Calculated properties

Within r2SCAN+rVV10, GaInZn₂As₂Te₂ [Pm] is found to have a volume of 27 Å³ per atom.
Within DFT (r2SCAN), Ag₂BaGeSeS₃ [Cm] is found to have a volume of 24 Å³ per atom.